Computed values

Sr₆Te₂S₃Se (C2) | r²SCAN | average distance d_avg from S to the 6 nearest atoms: 3.099 Å | average distance d_avg from Te to the 6 nearest atoms: 3.253 Å
SnCdMgSe₂S (Cm) | HSE06 | average distance d_avg from S to the 6 nearest atoms: 2.784 Å | average distance d_avg from Se to the 6 nearest atoms: 2.864 Å
BiLaNa₂Se₃S (Pm) | r²SCAN | average distance d_avg from S to the 6 nearest atoms: 2.952 Å | average distance d_avg from Se to the 6 nearest atoms: 3.018 Å
In6Sb2Se3S (Amm2) | r²SCAN | average distance d_avg from S to the 6 nearest atoms: 2.902 Å
Tl₂YLaTeS₃ (Pm) | r²SCAN | average distance d_avg from S to the 6 nearest atoms: 3.118 Å | average distance d_avg from Te to the 6 nearest atoms: 3.253 Å